Gd₂CBr in P6₃/mmc, (101̄0) facet, top layer Br (out of Gd₂Br), then 2 Gd (out of Gd₂Br) and 2 C; r²SCAN; vertical relaxation of surface bromine (negative towards the centre of the slab) 0.15 angstrom
Mo₃Al₂C in P4₁32, (100) facet, top layer Mo, then Al; r²SCAN; vertical relaxation of surface molybdenum (negative towards the centre of the slab) -0.18 angstrom
AgF in Pm3̄m, (210) facet, top layer a half-occupied layer of F, then Ag; r²SCAN; vertical relaxation of surface fluorine (negative towards the centre of the slab) 0.05 angstrom
CaAl₂O₄ in P2₁/m, (101) facet, top layer AlO, then AlO₃; r²SCAN; vertical relaxation of surface aluminum (negative towards the centre of the slab) -0.15 angstrom; vertical relaxation of surface oxygen (negative towards the centre of the slab) 0.16 angstrom